Simulation summary

[r2SCAN] Ba5Al5Pb [P-6m2], In substituting for Al (3-fold site), 1 in 15: mean distance between the dopant and its 3 nearest neighbours = 2.839 Å, change in cell volume per atom = 0.690 %
[r2SCAN] Tl3AsSe3 [R3m, no. 160], Ti at the Tl position, substitution level 1/12: mean distance between the dopant and its 3 nearest neighbours = 2.502 Å, change in cell volume per atom = -2.231 %